Simulation summary

At the OFR2 level, orthorhombic Ta3NbRh4In2 (Amm2) (+1.6% (010) biaxial strain) shows an average DOS within approximately ±0.2 eV of the Fermi level of 0.726 states/eV per atom.
At the GGA-PBEsol level, GaZrCN (R3m) shows a frequency of the lowest Γ-point optical mode (negative values denote imaginary frequencies) of 96.60 cm^-1.
According to TM, orthorhombic Y2TiIn2 (Immm) has a net spin moment of 0.36 μB per atom.
According to GGA-PBEsol, tetragonal Sc8CuRuRh2 (I4/mmm) (remark: without LO-TO splitting) has a highest optical phonon frequency at Γ of 249 cm^-1.